Calculated properties

Q: What does r2SCAN+U give for Ag3Mn4ZrO12 (space group Im-3, #204)?
A: The imaginary part of the interband dielectric function at 3 eV is 6.7 and the imaginary part of the interband dielectric function at 5 eV is 4.8.

Q: What does DFT-r2SCAN give for La2Au17 (space group R-3m, #166)?
A: The imaginary part of the interband dielectric function at 3 eV is 10 and the imaginary part of the interband dielectric function at 5 eV is 5.5.

Task: estimate the DFT-r2SCAN result for Sr2RhAg (space group P4/mmm, #123).
Answer: imaginary part of the interband dielectric function at 0.5 eV 49, imaginary part of the interband dielectric function at 0.75 eV 34, imaginary part of the interband dielectric function at 1 eV 31, imaginary part of the interband dielectric function at 1.25 eV 31, imaginary part of the interband dielectric function at 1.5 eV 22 and imaginary part of the interband dielectric function at 2 eV 15

Q: What does r2SCAN+rVV10 give for Ba2Rh2SnSi (space group P4mm)?
A: The imaginary part of the interband dielectric function at 0.5 eV is 16, the imaginary part of the interband dielectric function at 0.75 eV is 26, the imaginary part of the interband dielectric function at 1 eV is 27, the imaginary part of the interband dielectric function at 1.25 eV is 23, the imaginary part of the interband dielectric function at 1.5 eV is 15 and the imaginary part of the interband dielectric function at 2 eV is 11.

Task: estimate the DFT-r2SCAN result for Y3HfAl8 (space group P3m1).
Answer: imaginary part of the interband dielectric function at 0.5 eV 73, imaginary part of the interband dielectric function at 0.75 eV 41, imaginary part of the interband dielectric function at 1 eV 38, imaginary part of the interband dielectric function at 1.25 eV 29, imaginary part of the interband dielectric function at 1.5 eV 24 and imaginary part of the interband dielectric function at 2 eV 28

Q: What does DFT-r2SCAN give for A15 Ta3Ge?
A: The imaginary part of the interband dielectric function at 3 eV is 17 and the imaginary part of the interband dielectric function at 5 eV is 14.

Task: estimate the DFT-r2SCAN result for LaPt4Ge12 (space group Im-3).
Answer: imaginary part of the interband dielectric function at 3 eV 22 and imaginary part of the interband dielectric function at 5 eV 8.9

Q: What does DFT-r2SCAN give for YCu2AlSi (space group I4mm, #107)?
A: The imaginary part of the interband dielectric function at 0.5 eV is 17, the imaginary part of the interband dielectric function at 0.75 eV is 16, the imaginary part of the interband dielectric function at 1 eV is 23, the imaginary part of the interband dielectric function at 1.25 eV is 16, the imaginary part of the interband dielectric function at 1.5 eV is 15 and the imaginary part of the interband dielectric function at 2 eV is 12.

Q: What does DFT-r2SCAN give for Sc3Pd4Zn (space group R-3m)?
A: The imaginary part of the interband dielectric function at 3 eV is 6.0 and the imaginary part of the interband dielectric function at 5 eV is 13.

Task: estimate the r2SCAN+rVV10 result for LaY4Bi5 (space group Immm, #71).
Answer: imaginary part of the interband dielectric function at 0.5 eV 3.2, imaginary part of the interband dielectric function at 0.75 eV 1.9, imaginary part of the interband dielectric function at 1 eV 11, imaginary part of the interband dielectric function at 1.25 eV 15, imaginary part of the interband dielectric function at 1.5 eV 14 and imaginary part of the interband dielectric function at 2 eV 13

Q: What does DFT-r2SCAN give for Y3InB (space group Pm-3m)?
A: The imaginary part of the interband dielectric function at 3 eV is 14 and the imaginary part of the interband dielectric function at 5 eV is 6.4.

Task: estimate the DFT-r2SCAN result for ordered Mg0.5Zn0.5Ag (space group I-4m2, #119).
Answer: imaginary part of the interband dielectric function at 3 eV 5.9 and imaginary part of the interband dielectric function at 5 eV 2.5